DFT results

- monoclinic AgMgGaSe3 (Cm): r2SCAN + spin-orbit coupling valence-band spin splitting 0.00 meV, energy separation of the spin-split conduction bands 0.00 meV, k-linear conduction-band spin-splitting coefficient 0.10 eV Å
- orthorhombic BaCaSn2O6 (Pmn21): r2SCAN + spin-orbit coupling valence-band spin splitting 0.00 meV, energy separation of the spin-split conduction bands 0.00 meV
- γ-Sr3WO6: r2SCAN + spin-orbit coupling valence-band spin splitting 5 meV, coefficient α of the SOC-induced valence-band spin splitting 0.06 eV Å, energy separation of the spin-split conduction bands 0.00 meV, k-linear conduction-band spin-splitting coefficient 0.06 eV Å
- cubic K3P6N11 (P4132): r2SCAN + spin-orbit coupling valence-band spin splitting 0.00 meV, energy separation of the spin-split conduction bands 0.00 meV
- Cs2AgZn(SCN)5 (Pmn21): r2SCAN + spin-orbit coupling valence-band spin splitting 1 meV, energy separation of the spin-split conduction bands 0.00 meV
- Ba2ReH7 (Fmm2): r2SCAN + spin-orbit coupling valence-band spin splitting 0.00 meV, coefficient α of the SOC-induced valence-band spin splitting 0.06 eV Å, energy separation of the spin-split conduction bands 28 meV, k-linear conduction-band spin-splitting coefficient 0.25 eV Å
- tetragonal AgPb4O4Cl (P4/n): r2SCAN + spin-orbit coupling valence-band spin splitting 0.00 meV, coefficient α of the SOC-induced valence-band spin splitting 0.00 eV Å, energy separation of the spin-split conduction bands 0.00 meV, k-linear conduction-band spin-splitting coefficient 0.00 eV Å
- monoclinic LaZnCl5 (C2/c): r2SCAN + spin-orbit coupling valence-band spin splitting 0.00 meV, coefficient α of the SOC-induced valence-band spin splitting 0.00 eV Å, energy separation of the spin-split conduction bands 0.00 meV, k-linear conduction-band spin-splitting coefficient 0.00 eV Å
- CsMgScSe3 (P21/m): r2SCAN + spin-orbit coupling valence-band spin splitting 0.00 meV, coefficient α of the SOC-induced valence-band spin splitting 0.00 eV Å, energy separation of the spin-split conduction bands 0.00 meV, k-linear conduction-band spin-splitting coefficient 0.00 eV Å
- C10H16BrN2S4Sb (P-1): r2SCAN + spin-orbit coupling valence-band spin splitting 0.00 meV, coefficient α of the SOC-induced valence-band spin splitting 0.00 eV Å, energy separation of the spin-split conduction bands 0.00 meV, k-linear conduction-band spin-splitting coefficient 0.00 eV Å
- FrRb2F3 (Immm): r2SCAN + spin-orbit coupling valence-band spin splitting 0.00 meV, coefficient α of the SOC-induced valence-band spin splitting 0.00 eV Å, energy separation of the spin-split conduction bands 0.00 meV, k-linear conduction-band spin-splitting coefficient 0.00 eV Å
- monoclinic HgTi(AsO4)2 (C2/m): r2SCAN + spin-orbit coupling valence-band spin splitting 0.00 meV, coefficient α of the SOC-induced valence-band spin splitting 0.00 eV Å, energy separation of the spin-split conduction bands 0.00 meV, k-linear conduction-band spin-splitting coefficient 0.00 eV Å
- Rb3NaAg2Sb2 (Pm): r2SCAN + spin-orbit coupling valence-band spin splitting 14 meV, coefficient α of the SOC-induced valence-band spin splitting 0.18 eV Å, energy separation of the spin-split conduction bands 0.00 meV, k-linear conduction-band spin-splitting coefficient 0.25 eV Å
- Na3CuBr4 (I-42m): r2SCAN + spin-orbit coupling valence-band spin splitting 4 meV, energy separation of the spin-split conduction bands 0.00 meV
- orthorhombic Sr2PdO3 (Immm): r2SCAN + spin-orbit coupling valence-band spin splitting 0.00 meV, coefficient α of the SOC-induced valence-band spin splitting 0.00 eV Å, energy separation of the spin-split conduction bands 0.00 meV, k-linear conduction-band spin-splitting coefficient 0.00 eV Å
- triclinic CsHS2O7 (P-1): r2SCAN + spin-orbit coupling valence-band spin splitting 0.00 meV, coefficient α of the SOC-induced valence-band spin splitting 0.00 eV Å, energy separation of the spin-split conduction bands 0.00 meV, k-linear conduction-band spin-splitting coefficient 0.00 eV Å